First-principles data

IrPt, (001) surface slab, approximately 8 Å thick, with Rh on the outermost Ir sites
functional: HSE06 hybrid DFT
vacuum work function: 5.37 eV

Cu₆Zn₅Ge [P2/m], neutral nitrogen at an interstitial site, 24-atom supercell
functional: GGA-PBEsol
DOS near EF (about ±0.4 eV): 0.252 states/eV per atom

MgFeF₄ [C2/c]
functional: GGA-PBEsol
bulk modulus B0: 89 GPa

(100) YAu surface [Cmcm], d_slab = 5.5 Å
functional: TM
DOS near EF (about ±0.2 eV): 0.683 states/eV per atom

Ti₂Bi [I4/mmm]
functional: r2SCAN meta-GGA
mean atomic volume: 20.5 Å³/atom

Ta₂WMo₃N₄ [P4mm], oxygen incorporated on the nitrogen sublattice (site 2 of 4), 1 out of 16
functional: SOGGA11
remark: doubtful: it includes the strain energy of another functional's geometry
energy of substitution: -0.03 eV

RhPt2Ni2Al5 [P4/mmm], (110) surface, 6.2 Å film
functional: HSEsol+SOC
remark: doubtful: it includes the strain energy of another functional's geometry
E_surf: 1.72 J/m^2

As₂O₃ [C2], lead incorporated on the arsenic sublattice, 1 out of 12
functional: r2SCAN+rVV10
theoretical largest Eg near the Fermi energy: 3.562 eV
theoretical highest occupied to lowest unoccupied eigenvalue gap: 0.000 eV
experiment: undoped As2O3 (phase not stated): band gap = 4.0 eV (approximate value)

InGa2AlSe4 [P3m1], Pb substituting for Al (next to 1 In and 3 Se), 1 in 6
functional: BEEF-vdW
remark: doubtful
total spin magnetic moment of the cell: 0.194 μB
highest spin moment of any atom: 0.024 μB

Sr3BiO6 [R-3], Sb substituting for Bi (site 2 of 2), 1 in 4
functional: r2SCAN meta-GGA
a-axis lattice constant: 10.07 Å
unit-cell edge length c: 11.79 Å
average bond length at the dopant site (6 nearest neighbors): 2.001 Å
atomic volume change ΔΩ/Ω0: -1.185 %

Rb2ZrCl4Br2 [I4/m], Ta substituting for Zr, 1 in 4
functional: SCAN0
theoretical highest occupied to lowest unoccupied eigenvalue gap: 2.700 eV
total spin magnetic moment of the cell: 1 μB
highest spin moment of any atom: 0.745 μB

Ga₆NP₃As₂ [P1], neutral arsenic vacancy (site 1 of 2), 24-atom simulation cell, with respect to the elemental phases
functional: GGA-PBEsol
formation energy: 2.01 eV

Mg₄RhNi [I422]
functional: r2SCAN meta-GGA
mean atomic volume: 17.6 Å³/atom

CsCuC₂ [P4₂/mmc], nitrogen incorporated on the carbon sublattice, 1 out of 16
functional: GAM
highest spin moment of any atom: 0.057 μB

MnPd6Ni [P4/mmm], Au substituting for Pd (next to 2 Mn, 2 Ni and 8 Pd), 1 in 24
functional: r2SCAN meta-GGA
remark: doubtful: the cells may be in different spin or electronic states, so their differences needn't come from the stated change
atomic volume change ΔΩ/Ω0: 0.853 %

Ta2Au [Fmmm], (100) surface, 9.1 Å film
functional: MS-PBEl
DOS near EF (about ±0.2 eV): 0.960 states/eV per atom

(010) CrZrTaC₃ surface [Imm2], d_slab = 6.7 Å
functional: HSE06 hybrid DFT
remark: doubtful: it includes the strain energy of another functional's geometry
E_surf: 1.74 J/m^2

(11-20) TiNbAlN surface [P-6m2], d_slab = 4.5 Å
functional: r2SCAN meta-GGA
mean nearest-neighbour distance: 2.196 Å
slab thickness between the outermost nuclei: 2.946 Å
shortest interatomic contact: 1.929 Å

Ti₄GaSiC₂ [P-6m2]
functional: r2SCAN meta-GGA
DOS near EF (about ±0.4 eV): 0.359 states/eV per atom

SrAl₂TiO₆ [C2/c]
functional: AM05
remark: doubtful
directional harmonic mean hole mass ⟨1/mh*⟩⁻¹: 3.944 m₀

Ba₄Cu₈Te₅Se₃ [Pm]
functional: M05
theoretical band gap Eg: 2.05 eV

Mg3HfZr2Ni3 [Amm2]
functional: DFT-LDA
DOS near EF (about ±0.4 eV): 0.872 states/eV per atom

TiAl3-type TaPd₃, rhenium incorporated on the palladium sublattice (site 2 of 2), 6.67% Re substitution
functional: r2SCAN-L
DOS near EF (about ±0.4 eV): 0.554 states/eV per atom

Cu₂HfSe₃ [P2₁/m]
functional: HSE06 hybrid DFT
theoretical band gap Eg: 1.28 eV

InAlSe2 [P-1]
functional: GGA-PBEsol
bulk modulus B0: 22 GPa

(100) NbNiAl₂ surface [I-4m2], d_slab = 5.7 Å
functional: MS1
remark: doubtful: it includes the strain energy of another functional's geometry
E_surf: 2.02 J/m^2

La₂Cu₃Ga₆ [P31m], neutral copper antisite on the gallium site (3-fold site), 33-atom supercell
functional: HSE06 hybrid DFT
DOS near EF (about ±0.4 eV): 0.426 states/eV per atom

NpI₃ [Cmcm], free-standing 2D crystal, 3 layers thick
functional: rVV10+SOC
highest spin moment of any atom: 3.712 μB
largest single-atom μ_orb (magnitude): 3.068 μB

HfTi₄C₂N₃ [I4mm], zirconium incorporated on the hafnium sublattice, 1 out of 5
functional: GGA-PBEsol
energy of substitution: 0.16 eV

CaMg₅Pt₆ [Cmmm]
functional: HSE06 hybrid DFT
DOS near EF (about ±0.4 eV): 0.195 states/eV per atom

TiIrGe [P-6m2], neutral titanium vacancy, 36-atom simulation cell, with respect to the elemental phases
functional: SevenNet-l3i5 (machine-learned potential)
formation energy: 0.93 eV

(10-10) Mn₃Cu₄Ge₂ surface [P-62m], d_slab = 6.0 Å
functional: HISS
magnetic moment per atom: 1.46 μB per atom